DFT results

Within DFT (PBE), the (001) surface of Sr in Fm-3m (15.0 Å film) is found to have a surface formation energy of 0.3 J/m^2.

cubic Cs2CaHgF6 in #225 was studied in WC, where its formation energy equals -2.7 eV/atom.